| Crystal | Space group | System | Method | Remark | Result | experiment |
|---|---|---|---|---|---|---|
| GeCl3 | No. 148 | - | HSE06+D3 | - | theoretical smallest direct gap 4.885 eV | - |
| Lu6Zn4CdSi | No. 65 | - | PBEsol | without LO-TO splitting | highest zone-center phonon frequency 254 cm-1 | - |
| ZrIrCo4 | No. 216 | +0.5% uniaxial strain along [001] | PBEsol | - | density of states within about 0.2 eV of the Fermi level 1.268 states/eV per atom; spin polarisation near the Fermi level -64.30 %; largest spin moment on one atom 1.450 μB; magnetocrystalline anisotropy (positive for an easy axis) 0.036 meV/atom; magnetocrystalline anisotropy per volume (positive for an easy axis) 0.458 MJ/m³; orbital moment of the most magnetic element 0.058 μB | - |
| CsBi4Te6 | C2/m | -1% biaxial strain in the (100) plane | HSEsol | - | theoretical band gap 0.72 eV | unstrained CsBi4Te6 (C2/m): band gap = 0.1 eV (approximate value) |